Computed values

* YFe2Si3 (space group Cmcm, #63): r2SCAN meta-GGA mean Bader basin volume (Y) 15.3 Å³, mean Bader basin volume (Fe) 12.5 Å³, mean Bader basin volume (Si) 15.5 Å³
* double perovskite Nd2MgTiO6: r2SCAN meta-GGA mean Bader basin volume (Nd) 15.8 Å³, mean Bader basin volume (Mg) 4.4 Å³, mean Bader basin volume (Ti) 6.6 Å³, mean Bader basin volume (O) 12.8 Å³